Crystal & Space group & Case & Method & Remark & Result \\
\hline
In7P2Sb5 & No. 1 & substitutional S impurity at the Sb site (site 5 of 5), 1 in every 10 substituted & LDA & doubtful: it includes the strain energy of another functional's geometry & substitution energy -0.45 eV \\
Cd2Zn3SSe4 & C2 & neutral Zn-on-Cd antisite, 40-atom cell, from the pure elements & PBEsol & - & ΔEf -0.18 eV \\
CaZnO2 & No. 62 & substitutional Bi impurity at the Ca site, 1 in every 8 substituted & LDA & doubtful: it includes the strain energy of another functional's geometry & substitution energy 6.22 eV \\
Mn3Fe6Co2Ni4 & No. 2 & - & PBEsol & doubtful & D(E) averaged from about 0.4 eV below to about 0.4 eV above EF 1.304 states/eV per atom; spin polarisation of the electronic states near the Fermi level -17.19 %; maximum local spin moment 1.570 μB; mixing energy relative to MnFe2Co2 and MnFe2Ni2 in the R-3m structure -4.277 meV atom⁻¹ \\
Al6AsSb5 & No. 5 & (100)-oriented surface, d_slab = 12.9 Å & PBEsol & - & CBM depth below vacuum 4.32 eV \\
Co2Al3 & R-3m & (10-11) surface, 9.4 Å film & r2SCAN & - & average nearest-neighbor distance ⟨dNN⟩ 2.398 Å; film thickness measured between the outermost atomic centers 8.026 Å; closest atom–atom distance 2.324 Å \\
Co2AuSi4 & R-3m & As substituting for Si (10-fold site), 1 in 16 & PET-OMat-S (machine-learned potential) & - & substitution energy 0.79 eV \\
Sc2Te & No. 139 & neutral antisite Sc on the Te sublattice, 30 atoms/cell & PBEsol & - & D(E) averaged from about 0.4 eV below to about 0.4 eV above EF 1.014 states/eV per atom \\
HfZr3Se6Te2 & P3m1 & P substituting for Se (site 2 of 6), 1 in 18 & HSE06+D3(BJ) & - & D(E) averaged from about 0.4 eV below to about 0.4 eV above EF 0.083 states/eV per atom \\
TiCoAl2 & No. 166 & (11-20)-oriented surface, d_slab = 6.9 Å & r2SCAN & - & workfunction 3.83 eV \\
Sn3PtS4Se4 & No. 156 & substitutional Sb impurity at the Sn site (site 1 of 3), 1 in every 9 substituted & rVV10 & - & substitution energy 0.66 eV \\
Mg2GaAl2 & P2/m & (001) surface, 20.7 Å film & MS-B86bl & - & workfunction 3.85 eV \\
SC16 gallium arsenide & - & substitutional Mo impurity at the Ga site, 1 in every 16 substituted & BEEF-vdW & doubtful: the moment doesn't fit the electron count, so bands are partly filled on this k-mesh & net μ_spin per cell 1.491 μB; maximum local spin moment 1.290 μB \\
Ga7P2As3Sb2 & No. 1 & substitutional Be impurity at the Ga site (site 7 of 7), 1 in every 14 substituted & vdW-DF3-opt2 & doubtful: it includes the strain energy of another functional's geometry & substitution energy 0.32 eV \\
orthorhombic inverse perovskite Sr3SiO & - & (001)-oriented surface, d_slab = 3.5 Å & PBEsol & - & surface energy 0.72 J m⁻² \\
Co2PdNi & I-4m2 & - & r2SCAN & - & magnetic moment per atom 1.24 μB/atom \\
CaAg5In & I-4m2 & neutral Ca vacancy, 28-atom cell, from the pure elements & PET-OMat-S (machine-learned potential) & - & ΔEf 2.14 eV \\
LaBi3 & I4/mmm & (100) surface, 7.1 Å film & HSE06 & doubtful: it includes the strain energy of another functional's geometry & surface energy 0.61 J m⁻² \\
rubidium tin trichloride & No. 11 & - & rSCAN & - & calculated band-gap energy 3.34 eV \\
AuCu4In & No. 216 & substitutional Ge impurity at the In site, 1 in every 4 substituted & AM05 & doubtful: it includes the strain energy of another functional's geometry & substitution energy 0.63 eV \\
Ga4NP2As & No. 25 & substitutional Si impurity at the As site, 1 in every 4 substituted & OFR2 & doubtful & net μ_spin per cell 0.259 μB; maximum local spin moment 0.029 μB \\
Sc4Pd4SnPb & No. 83 & - & r2SCAN & - & D(E) averaged from about 0.4 eV below to about 0.4 eV above EF 0.481 states/eV per atom; mixing energy relative to Sc2Pd2Sn and Sc2Pd2Pb in the P4/mbm structure -0.905 meV atom⁻¹ \\
Ta3W2N5 & No. 38 & neutral antisite Ta on the W sublattice (site 1 of 2), 50-atom supercell, referenced to the pure elements & PET-OMat-S (machine-learned potential) & - & ΔEf -1.94 eV \\
Ga6AlAs4Sb3 & No. 1 & neutral interstitial Al, 28 atoms/cell & r2SCAN & - & largest atomic shift in the host crystal 0.190 Å \\